formula	symmetry	theory	density of states N(E) averaged over approximately EF ± 0.4 eV [states/eV per atom]	spin polarization P close to the Fermi level [%]	arithmetic mean of the Voigt and Reuss shear moduli [GPa]	Young's modulus (Voigt–Reuss–Hill average) [GPa]	ω_max(Γ) of the simulation cell [cm⁻¹]	largest atomic spin magnetic moment [Bohr magnetons]
Hf3Ir3Co3Al2In	Imm2	PBEsol	0.454	25.54	79.09	209.8	296.9	0.945